DFT results

| formula | symmetry | case | theory | computed band gap [eV] |
|---|---|---|---|---|
| tetragonal MnFe2Co3 | P4/mmm | -2.4% (110) biaxial strain | HISS | 0.0 |
| trigonal InSnSb | P3m1 | - | PBEsol+D3(BJ) | 0.0 |